| Crystal | Space group | Case | Method | Remark | Result |
|---|---|---|---|---|---|
| diamond-cubic germanium | - | Ti interstitial, at the measured lattice, charge +1, spin 3/2, about Td symmetry, nucleus: Ge with 4 Ge at 2.44 to 2.45 Å, 4.71 Å from the atom with the most spin, mean of 12 alike | PBEsol on HSE06 geometries | - | Voronoi spin population of the atom 0.007 electrons |
| tetragonal HfSiO4 (hafnium(IV) silicate) | I4_1/amd, No. 141 | B-on-Si substitution complexed with a H interstitial, charge -1, spin 1/2, about C1 symmetry, nucleus: Si with 4 O at 1.65 to 1.69 Å, 2.49 Å from the atom with the most spin | PBEsol on HSE06 geometries | this charge is never the stable one | Voronoi spin population of the atom 0.137 electrons |
| sapphire (aluminium oxide) | - | Ir-on-Al substitution, charge -1, spin 1/2, about C1 symmetry, nucleus: Ir with 6 O at 2.04 to 2.27 Å, part of the defect and with the most spin | HSE06 | - | Voronoi spin population of the atom 0.727 electrons; s contribution to the site's PAW-sphere spin magnetisation 0.091 electrons; net p-electron spin within the atom's projector augmented-wave sphere 0.004 electrons; d contribution to the site's PAW-sphere spin magnetisation 0.722 electrons |
| beta-carborundum | - | Cr-on-Si substitution, 3C polytype, charge +1, spin 1/2, about D2d symmetry, nucleus: C with 4 Si at 1.88 to 1.90 Å, 4.74 Å from the atom with the most spin, mean of 4 alike | r²SCAN on HSE06 geometries | - | Voronoi spin population of the atom -0.007 electrons |
| ZB gallium monoarsenide | - | Si-on-Ga substitution complexed with a H interstitial, charge +1, spin 1/2, about C3v symmetry, nucleus: Ga with 4 As at 2.43 to 2.45 Å, 2.43 Å from the atom with the most spin, mean of 3 alike | HSE06 | this charge is never the stable one | Voronoi spin population of the atom 0.003 electrons; s contribution to the site's PAW-sphere spin magnetisation -0.003 electrons; net p-electron spin within the atom's projector augmented-wave sphere -0.009 electrons; d contribution to the site's PAW-sphere spin magnetisation 0.008 electrons |
| hexagonal lanthanum(III) oxide | P-3m1, No. 164 | Y-on-La substitution complexed with an O-site vacancy, charge -1, spin 1/2, on the O site with 6 La at a mean 2.73 Å, about C1 symmetry, nucleus: La with 7 O at 2.35 to 2.83 Å, 3.84 Å from the atom with the most spin | r²SCAN on HSE06 geometries | this charge is never the stable one; the defect's images may have set the spin's place | Voronoi spin population of the atom 0.069 electrons |
| monoclinic zirconium oxide | P2_1/c, No. 14 | Cl-on-O substitution complexed with a Ta-on-Zr substitution, charge +1, spin 1/2, on the O site with 3 Zr at a mean 2.09 Å, about C1 symmetry, nucleus: Ta with 6 O at 2.03 to 2.20 Å and 1 Cl at 2.37 Å, part of the defect and with the most spin | HSE06 | - | Voronoi spin population of the atom 0.638 electrons; s contribution to the site's PAW-sphere spin magnetisation 0.078 electrons; net p-electron spin within the atom's projector augmented-wave sphere 0.002 electrons; d contribution to the site's PAW-sphere spin magnetisation 0.624 electrons; f-orbital spin population in the atom's PAW sphere 0.001 electrons |
| ordered Hf0.5Zr0.5O2 | Pc, No. 7 | Ta-on-Hf substitution complexed with an Y-on-Zr substitution, polar orthorhombic phase, Hf and Zr in alternate (001) planes, charge -1, spin 1/2, about C1 symmetry, nucleus: Zr with 7 O at 2.05 to 2.25 Å, 3.46 Å from the atom with the most spin | DD-PBE0 on HSE06 geometries | - | Voronoi spin population of the atom 0.010 electrons |
| β-trisilicon tetranitride | - | Pd-on-Si substitution, charge 0, spin 1, about C1 symmetry, nucleus: Si with 4 N at 1.68 to 1.74 Å, 3.07 Å from the atom with the most spin | r²SCAN on HSE06 geometries | the ground state is unsure | Voronoi spin population of the atom 0.011 electrons |
| c-indium sesquioxide | - | Sn-on-In substitution complexed with a native O interstitial, charge 0, spin 1/2, on the In site with 6 O at a mean 2.19 Å, about C1 symmetry, nucleus: Sn with 7 O at 2.04 to 2.22 Å, part of the defect, 2.04 Å from the atom with the most spin | PBEsol on HSE06 geometries | this charge is never the stable one | Voronoi spin population of the atom -0.006 electrons |
| rutile titanium(IV) oxide | P4_2/mnm, No. 136 | Tc-on-Ti substitution, charge +2, spin 1/2, about C2 symmetry, nucleus: Ti with 6 O at 1.93 to 2.07 Å, 3.63 Å from the atom with the most spin, mean of 4 alike | DD-PBE0 on HSE06 geometries | - | Voronoi spin population of the atom 0.008 electrons |
| rutile SnO2 | P42/mnm | Ni on Sn's site, charge +1, spin 1/2, about C2v symmetry, nucleus: Sn with 6 O at 2.05 to 2.11 Å, 4.13 Å from the atom with the most spin, mean of 4 alike | PBEsol on HSE06 geometries | - | Voronoi spin population of the atom -0.001 electrons |
| HfO2 | Pca21 | Y on Hf's site next to a vacancy of O, charge 0, spin 1/2, on the O site with 3 Hf at a mean 2.10 Å, about C1 symmetry, nucleus: Hf with 6 O at 2.02 to 2.22 Å, 3.57 Å from the atom with the most spin | PBEsol on HSE06 geometries | the electron may be partly the host's own | Voronoi spin population of the atom 0.160 electrons |
| wurtzite gallium mononitride | - | F-on-N substitution complexed with a Mn-on-Ga substitution, charge +2, spin 2, about Cs symmetry, nucleus: Mn with 3 N at 1.90 to 1.92 Å and 1 F at 2.29 Å, part of the defect and with the most spin | DD-PBE0 on HSE06 geometries | - | Voronoi spin population of the atom 3.820 electrons |
| cubic Y2O3 | Ia-3 | Co on Y's site, charge -2, spin 1, on the Y site with 6 O at a mean 2.28 Å, about C1 symmetry, nucleus: Y with 6 O at 2.23 to 2.36 Å, 3.27 Å from the atom with the most spin | r²SCAN on HSE06 geometries | - | Voronoi spin population of the atom -0.023 electrons |
| diamond cubic Si | Fd-3m | S on Si's site next to interstitial H, charge 0, spin 1/2, about C3v symmetry, nucleus: Si with 1 S at 2.33 Å and 3 Si at 2.34 to 2.35 Å, with the most spin, mean of 3 alike | r²SCAN on HSE06 geometries | the cell is far too small for this state | Voronoi spin population of the atom 0.086 electrons |
| zinc-blende SiGe | F-43m | Pd on Si's site, an ordered alloy, charge +1, spin 1/2, about C3v symmetry, nucleus: Si with 4 Ge at 2.40 Å, 5.99 Å from the atom with the most spin, mean of 3 alike | r²SCAN on HSE06 geometries | sensitive to the k-mesh | Voronoi spin population of the atom 0.015 electrons |
| tetragonal strontium titanium oxide | I4/mcm, No. 140 | Os-on-Ti substitution, charge +1, spin 3/2, about C1 symmetry, nucleus: Os with 6 O at 1.93 to 1.96 Å, part of the defect and with the most spin | PBEsol on HSE06 geometries | some of the distortion may be the host's own | Voronoi spin population of the atom 1.604 electrons |
| diamond (carbon) | - | N at a substitutional site complexed with S at a substitutional site, charge +2, spin 1/2, about C3v symmetry, nucleus: C with 4 C at 1.52 to 1.54 Å, 5.35 Å from the atom with the most spin, mean of 3 alike | r²SCAN on HSE06 geometries | - | Voronoi spin population of the atom 0.008 electrons |
| alpha-quartz silicon(IV) oxide | - | Hf-on-Si substitution complexed with a native O interstitial, charge +2, spin 1, about C1 symmetry, nucleus: Hf with 6 O at 1.89 to 2.62 Å, part of the defect, 3.44 Å from the atom with the most spin | HSE06 | - | Voronoi spin population of the atom -0.001 electrons; d contribution to the site's PAW-sphere spin magnetisation -0.001 electrons |
| zinc-blende boron nitride | - | C-on-B substitution complexed with a C-on-N substitution, charge +1, spin 1/2, about Cs symmetry, nucleus: C with 1 C at 1.50 Å and 3 N at 1.51 to 1.52 Å, part of the defect, 1.5 Å from the atom with the most spin | r²SCAN on HSE06 geometries | - | Voronoi spin population of the atom -0.005 electrons |